DFT results

A neutral As vacancy (site 1 of 6) in InGa7P2As6 in P1 (32-atom cell) was studied in r²SCAN, where its avg. 1NN radial relaxation around the defect (+ outward, − inward) equals -0.197 angstrom and its greatest distance moved by any host atom equals 0.825 angstrom.
Within r²SCAN, a neutral La vacancy in La2Pt4AlGe3 in P-4m2 (30-atom cell) is found to have an avg. 1NN radial relaxation around the defect (+ outward, − inward) of -0.023 angstrom and a greatest distance moved by any host atom of 0.114 angstrom.
Within r²SCAN, a neutral Ni vacancy in rhombohedral IrNiGe2Si2 in R-3m, #166 (supercell of 24 atoms) is found to have an avg. 1NN radial relaxation around the defect (+ outward, − inward) of 0.011 angstrom and a greatest distance moved by any host atom of 0.512 angstrom.
Within GGA-PBEsol, a neutral Na antisite on the Sn site (3-fold site) in rhombohedral ordered K0.5Na0.5SnCl3 in R3, #146 (supercell of 30 atoms) is found to have an avg. 1NN radial relaxation around the defect (+ outward, − inward) of 0.139 angstrom and a greatest distance moved by any host atom of 0.490 angstrom.
A neutral Ag vacancy in rhombohedral AgSn2TeSe3 in R-3m, #166 (supercell of 28 atoms) was studied in GGA-PBEsol, where its avg. 1NN radial relaxation around the defect (+ outward, − inward) equals -0.085 angstrom and its greatest distance moved by any host atom equals 0.162 angstrom.
A neutral Ge vacancy (site 1 of 2) in trigonal Si3CGe2 in P3m1, #156 (supercell of 24 atoms) was studied in GGA-PBEsol, where its avg. 1NN radial relaxation around the defect (+ outward, − inward) equals -0.492 angstrom and its greatest distance moved by any host atom equals 0.516 angstrom.
Within r²SCAN, a neutral Ta antisite on the La site in monoclinic Sr2LaTaO6 in P21/c, #14 (supercell of 40 atoms) is found to have an avg. 1NN radial relaxation around the defect (+ outward, − inward) of -0.298 angstrom and a greatest distance moved by any host atom of 0.460 angstrom.
A neutral S antisite on the Se site (site 2 of 4) in monoclinic Mg3Cd3S2Se4 in Cm, #8 (supercell of 36 atoms) was studied in r²SCAN, where its avg. 1NN radial relaxation around the defect (+ outward, − inward) equals -0.087 angstrom and its greatest distance moved by any host atom equals 0.113 angstrom.
A neutral Ta vacancy (next to 3 Mo, 4 Si and 8 Ta) in orthorhombic Ta3MoSi2 in Fmm2, #42 (supercell of 36 atoms) was studied in r²SCAN, where its avg. 1NN radial relaxation around the defect (+ outward, − inward) equals -0.025 angstrom and its greatest distance moved by any host atom equals 0.128 angstrom.
Within r²SCAN, a neutral Zn antisite on the Cd site in hexagonal MgCdZnO3 in P63mc, #186 (supercell of 48 atoms) is found to have an avg. 1NN radial relaxation around the defect (+ outward, − inward) of -0.179 angstrom and a greatest distance moved by any host atom of 0.214 angstrom.
A neutral Ge-on-Fe antisite in Mg2FeRh4Ge in P4/mmm (32-atom cell) was studied in r²SCAN, where its avg. 1NN radial relaxation around the defect (+ outward, − inward) equals -0.025 angstrom and its greatest distance moved by any host atom equals 0.028 angstrom.
A neutral Mg vacancy (13-fold site) in Mg4Au2Zn in R-3m (28-atom cell) was studied in r²SCAN, where its avg. 1NN radial relaxation around the defect (+ outward, − inward) equals -0.188 angstrom and its greatest distance moved by any host atom equals 0.883 angstrom.
A neutral La vacancy in LaY3O6 in R3 (70-atom cell) was studied in HSE, where its avg. 1NN radial relaxation around the defect (+ outward, − inward) equals 0.323 angstrom and its greatest distance moved by any host atom equals 0.343 angstrom.
Within r²SCAN, a neutral Bi vacancy in tetragonal Bi2WO6 in P42/mnm, #136 (supercell of 36 atoms) is found to have an avg. 1NN radial relaxation around the defect (+ outward, − inward) of 0.238 angstrom and a greatest distance moved by any host atom of 0.381 angstrom.
Within r2SCAN+D3(BJ), a neutral Se vacancy (site 2 of 5) in trigonal Hf4TaSe10 in P-3m1, #164 (supercell of 45 atoms) is found to have an avg. 1NN radial relaxation around the defect (+ outward, − inward) of 0.300 angstrom and a greatest distance moved by any host atom of 0.322 angstrom.
Within r²SCAN, a neutral Sb vacancy (4-fold site) in tetragonal Sr2Ni4SnSb3 in P-4m2, #115 (supercell of 30 atoms) is found to have an avg. 1NN radial relaxation around the defect (+ outward, − inward) of 0.152 angstrom and a greatest distance moved by any host atom of 0.160 angstrom.
Within r²SCAN, a neutral Pd vacancy in tetragonal LaPdMnGe2 in I-4m2, #119 (supercell of 25 atoms) is found to have an avg. 1NN radial relaxation around the defect (+ outward, − inward) of -0.071 angstrom and a greatest distance moved by any host atom of 0.076 angstrom.
A neutral Y antisite on the Te site in tetragonal Y5SnTe4 in I4/m, #87 (supercell of 30 atoms) was studied in r²SCAN, where its avg. 1NN radial relaxation around the defect (+ outward, − inward) equals -0.019 angstrom and its greatest distance moved by any host atom equals 0.883 angstrom.
Within GGA-PBEsol, a neutral Ir-on-Y antisite in YIr2Si2 in P4/nmm (30-atom cell) is found to have an avg. 1NN radial relaxation around the defect (+ outward, − inward) of -0.036 angstrom and a greatest distance moved by any host atom of 0.120 angstrom.
A neutral Ge antisite on the Ti site in tetragonal YTiGe in I4/mmm, #139 (supercell of 30 atoms) was studied in r²SCAN, where its avg. 1NN radial relaxation around the defect (+ outward, − inward) equals 0.013 angstrom and its greatest distance moved by any host atom equals 0.132 angstrom.
Within r²SCAN, a neutral Bi antisite on the Sr site in cubic SrCaAgBi in F-43m, #216 (supercell of 32 atoms) is found to have an avg. 1NN radial relaxation around the defect (+ outward, − inward) of -0.094 angstrom and a greatest distance moved by any host atom of 0.211 angstrom.
A neutral Se antisite on the Te site (site 6 of 8) in trigonal Bi4Sb2SeTe8 in P3m1, #156 (supercell of 45 atoms) was studied in r2SCAN+D3(BJ), where its avg. 1NN radial relaxation around the defect (+ outward, − inward) equals -0.071 angstrom and its greatest distance moved by any host atom equals 0.072 angstrom.
A neutral C vacancy (site 3 of 3) in monoclinic Ge7Si2C3 in Cm, #8 (supercell of 36 atoms) was studied in r²SCAN, where its avg. 1NN radial relaxation around the defect (+ outward, − inward) equals -0.198 angstrom and its greatest distance moved by any host atom equals 1.308 angstrom.
A neutral In vacancy in rhombohedral ordered Sc0.25In0.5Al0.25N in R-3m, #166 (supercell of 32 atoms) was studied in GGA-PBEsol, where its avg. 1NN radial relaxation around the defect (+ outward, − inward) equals 0.098 angstrom and its greatest distance moved by any host atom equals 0.129 angstrom.
A neutral Te vacancy (3-fold site) in cubic Cr4AlTe8 in F-43m, #216 (supercell of 26 atoms) was studied in r²SCAN, where its avg. 1NN radial relaxation around the defect (+ outward, − inward) equals 0.121 angstrom and its greatest distance moved by any host atom equals 0.130 angstrom.
Within r²SCAN, a neutral La vacancy in tetragonal LaRuRhAs2 in I-4m2, #119 (supercell of 25 atoms) is found to have an avg. 1NN radial relaxation around the defect (+ outward, − inward) of 0.008 angstrom and a greatest distance moved by any host atom of 0.094 angstrom.
Within r²SCAN, a neutral Cd antisite on the Zn site (site 3 of 6) in rhombohedral CdZn6Se7 in R3m, #160 (supercell of 42 atoms) is found to have an avg. 1NN radial relaxation around the defect (+ outward, − inward) of 0.155 angstrom and a greatest distance moved by any host atom of 0.218 angstrom.
A neutral Ti antisite on the Nb site in orthorhombic TiNbMo6 in Amm2, #38 (supercell of 32 atoms) was studied in r²SCAN, where its avg. 1NN radial relaxation around the defect (+ outward, − inward) equals -0.002 angstrom and its greatest distance moved by any host atom equals 0.018 angstrom.
A neutral S vacancy (4-fold site) in orthorhombic U2PdS4 in Fdd2, #43 (supercell of 28 atoms) was studied in GGA-PBEsol, where its avg. 1NN radial relaxation around the defect (+ outward, − inward) equals 0.092 angstrom and its greatest distance moved by any host atom equals 0.137 angstrom.
Within r²SCAN, a neutral Ru vacancy (next to 2 Nb and 6 Ti) in tetragonal Ti3Ta2NbRu6 in P4mm, #99 (supercell of 24 atoms) is found to have an avg. 1NN radial relaxation around the defect (+ outward, − inward) of -0.067 angstrom and a greatest distance moved by any host atom of 0.099 angstrom.
A neutral La vacancy (12-fold site) in trigonal La3Al4Si6 in P-3m1, #164 (supercell of 52 atoms) was studied in r²SCAN, where its avg. 1NN radial relaxation around the defect (+ outward, − inward) equals -0.034 angstrom and its greatest distance moved by any host atom equals 0.117 angstrom.
A neutral H vacancy (site 3 of 3) in BaH4O3 in Pmc21 (32-atom cell) was studied in HSE, where its avg. 1NN radial relaxation around the defect (+ outward, − inward) equals -0.178 angstrom and its greatest distance moved by any host atom equals 0.388 angstrom.